We ran DD-PBE0 on HSE06 geometries on a substitutional Ir impurity at the Hf site in monoclinic hafnium dioxide (space group P21/c, no. 14) (charge 0, spin 1/2, about C1 symmetry, nucleus: O with 1 Ir at 1.94 Å and 2 Hf at 2.06 to 2.16 Å, 1.94 Å from the atom with the most spin) and found that its ¹⁷O Fermi contact term is -6.87 MHz, its anisotropic part b of the ¹⁷O hyperfine interaction (A∥ = a_iso + 2b) is -13.7 MHz, its oxygen-17 quadrupole coupling constant (QCC) is -5.56 MHz and its Voronoi spin population of the atom is 0.078 electrons. When the complex formed by a substitutional Si impurity at the Al site and a substitutional C impurity at the O site in α-aluminium oxide (space group R-3c, no. 167) (charge +2, spin 1/2, about C1 symmetry, nucleus: O with 3 Al at 1.88 to 2.00 Å and 1 Si at 1.92 Å, 2.75 Å from the atom with the most spin) is calculated with r2SCAN on HSE06 geometries (remark: in a test radical the isotropic part was over 25% off the all-electron value), the ¹⁷O Fermi contact term is -11.4 MHz and the anisotropic part b of the ¹⁷O hyperfine interaction (A∥ = a_iso + 2b) is -3.63 MHz. We ran DD-PBE0 on HSE06 geometries on a substitutional Co impurity at the Sn site in rutile stannic oxide (charge 0, spin 1/2, about D2h symmetry, nucleus: O with 1 Co at 1.93 Å and 2 Sn at 2.08 to 2.09 Å, 1.93 Å from the atom with the most spin, mean of 4 alike) and found that its ¹⁷O Fermi contact term is 0.23 MHz, its anisotropic part b of the ¹⁷O hyperfine interaction (A∥ = a_iso + 2b) is 8.54 MHz, its oxygen-17 quadrupole coupling constant (QCC) is 8.17 MHz and its Voronoi spin population of the atom is -0.034 electrons. We ran PBEsol on HSE06 geometries on the complex formed by a substitutional O impurity at the N site and a substitutional Mn impurity at the Ga site in hexagonal gallium(III) nitride (charge +1, spin 2, about Cs symmetry, nucleus: O with 3 Ga at 1.99 to 2.00 Å and 1 Mn at 2.15 Å, part of the defect, 2.15 Å from the atom with the most spin) and found that its ¹⁷O Fermi contact term is -13.2 MHz, its anisotropic part b of the ¹⁷O hyperfine interaction (A∥ = a_iso + 2b) is -1.95 MHz, its oxygen-17 quadrupole coupling constant (QCC) is 2.15 MHz and its Voronoi spin population of the atom is 0.092 electrons. When Y on Ge's site in α-quartz GeO2 (space group P3121) (charge +2, spin 3/2, about C1 symmetry, nucleus: O with 2 Ge at 1.75 to 1.76 Å, 5.41 Å from the atom with the most spin) is calculated with DFT-HSE06 (remark: a lower, rearranged state exists; a state with opposed spins is lower; the ground state is unsure), the ¹⁷O Fermi contact term is -4.80 MHz, the anisotropic part b of the ¹⁷O hyperfine interaction (A∥ = a_iso + 2b) is -1.48 MHz, the oxygen-17 quadrupole coupling constant (QCC) is -7.17 MHz, the quadrupolar asymmetry parameter η_Q is 0.73, the Voronoi spin population of the atom is 0.023 electrons and the site-projected net spin of s character (PAW sphere) is 0.002 electrons. When Ni on Ti's site in tetragonal SrTiO3 (space group I4/mcm) (charge -1, spin 1/2, about C1 symmetry, nucleus: O with 1 Ni at 1.90 Å, 1 Ti at 1.99 Å and 4 Sr at 2.65 to 2.77 Å, 1.9 Å from the atom with the most spin) is calculated with PBEsol on HSE06 geometries (remark: some of the distortion may be the host's own), the ¹⁷O Fermi contact term is -11.7 MHz, the anisotropic part b of the ¹⁷O hyperfine interaction (A∥ = a_iso + 2b) is -1.19 MHz, the oxygen-17 quadrupole coupling constant (QCC) is -6.05 MHz and the Voronoi spin population of the atom is 0.000 electrons. When a substitutional Cr impurity at the Zr site in monoclinic zirconium oxide (charge +1, spin 1/2, about C1 symmetry, nucleus: O with 1 Cr at 2.03 Å and 3 Zr at 2.18 to 2.55 Å, 2.03 Å from the atom with the most spin) is calculated with DD-PBE0 on HSE06 geometries, the ¹⁷O Fermi contact term is 2.49 MHz, the anisotropic part b of the ¹⁷O hyperfine interaction (A∥ = a_iso + 2b) is -5.66 MHz, the oxygen-17 quadrupole coupling constant (QCC) is -3.67 MHz and the Voronoi spin population of the atom is -0.003 electrons. We ran r2SCAN on HSE06 geometries on the complex formed by a substitutional W impurity at the Hf site and a substitutional Ga impurity at the Hf site in ordered Hf0.5Zr0.5O2 (space group Pc, no. 7) (polar orthorhombic phase, Hf and Zr in alternate (001) planes, charge -1, spin 1, about C1 symmetry, nucleus: O with 1 Ga at 2.07 Å, 1 W at 2.17 Å and 2 Zr at 2.17 to 2.31 Å, 2.17 Å from the atom with the most spin) (remark: in a test radical the isotropic part was over 25% off the all-electron value) and found that its ¹⁷O Fermi contact term is -4.21 MHz and its anisotropic part b of the ¹⁷O hyperfine interaction (A∥ = a_iso + 2b) is -2.27 MHz.